First-principles data

| Crystal | Case | Functional | Remark | ¹⁷O quadrupole coupling constant [MHz] |
|---|---|---|---|---|
| antiferrodistortive SrTiO3 | Sr vacancy defect, charge -1, spin 1/2, about C1 symmetry, nucleus: O with 2 Ti at 1.88 to 2.07 Å and 2 Sr at 2.65 to 2.71 Å, 2.74 Å from the atom with the most spin, mean of 2 alike | DD-PBE0 on HSE06 geometries | this charge is never the stable one; some of the distortion may be the host's own; the sign means little, as η is near 1 | -1.06 |